formula & symmetry & functional & remark & magnetization M [Bohr magnetons per atom] \\
\hline
tetragonal Se1 Si1 Ti1 & No. 129 & GGA-PBEsol & - & 0.00 \\
monoclinic Ba4 Ga2 O12 Te1 Ti1 & No. 12 & r²SCAN & - & 0.00 \\
trigonal Cu1 La1 Se1 Te1 & No. 156 & r²SCAN+rVV10 & - & 0.00 \\
NpMo6S8 & R-3 & r²SCAN & the magnetic order is undecided & 0.00 \\
cubic Ni8 Y3 & No. 229 & r²SCAN & - & 0.14 \\
MoSb2Te & P-1 & r²SCAN & - & 0.00 \\
monoclinic TlGaS$_2$ & - & r²SCAN+rVV10 & - & 0.00 \\
monoclinic As3 Co2 Ge1 & No. 4 & r²SCAN & the magnetic order is undecided & 0.00 \\
orthorhombic Al9 Mn3 Zr2 & No. 63 & r²SCAN & - & 0.00 \\
monoclinic Cu3 Hf5 In3 Pb2 Pt2 & No. 8 & r²SCAN+rVV10 & - & 0.00 \\
monoclinic Ba10 Cu2 Nb15 O50 Rb3 & No. 6 & r²SCAN & - & 0.00 \\
monoclinic Cs1 N44 Si22 Ti1 V2 W8 & No. 6 & r²SCAN & - & 0.00 \\
tetragonal Ge8 Mo1 Si7 Sn16 & No. 81 & r²SCAN & - & 0.00 \\
Hf10CuC8S4 & P2/m & r²SCAN & - & 0.00 \\
trigonal S6 Ta2 Zn1 & No. 162 & r²SCAN+D4 & - & 0.00 \\
monoclinic F8 Mn1 Ti1 & No. 12 & r²SCAN+rVV10 & - & 0.00 \\
HgTiS2 & R-3m & r²SCAN & - & 0.00 \\
ZnI2 & P-3m1 & r²SCAN+rVV10 & - & 0.00 \\
hexagonal Hg7 O24 Si12 & No. 191 & HSE06 & - & 0.00 \\
BaSe & Pm-3m & r²SCAN+rVV10 & - & 0.00 \\
triclinic As2 Br1 Cu1 F1 In1 O4 & No. 2 & r²SCAN+rVV10 & - & 0.00 \\
Zn2V3AsO12 & P1 & r²SCAN & - & 0.00 \\
NiRu4Cu3H2 & P3m1 & r²SCAN & - & 0.00 \\
orthorhombic Ga1 Sc1 Se5 Sr2 & No. 36 & HSE06 & - & 0.00 \\
orthorhombic B1 C1 Ta1 W1 & No. 63 & GGA-PBEsol & - & 0.00 \\
cubic Mg2 Se8 Sn3 & No. 212 & r²SCAN+rVV10 & - & 0.00 \\
Ba4MgHf3O11 & Pmmm & r²SCAN & - & 0.00 \\
SrY3GaS3 & Pm-3m & r²SCAN & - & 0.00 \\
Ni8O7 & Pmmm & r²SCAN & - & 0.00 \\
monoclinic Ag2 Cd1 Ge1 Se1 Te3 & No. 8 & r²SCAN+rVV10 & - & 0.00 \\
orthorhombic K2 O3 W1 & No. 71 & r²SCAN+rVV10 & - & 0.00 \\
VW3Hg & P4/nmm & r²SCAN & - & 0.34 \\